First-principles data

Experiment gives BP (F-43m) an electronic permittivity of 8.6 (zincblende). With DFT-PBE, we obtain for zinc blende boron phosphide in F4̄3m, #216 a high-frequency dielectric constant of 9.16.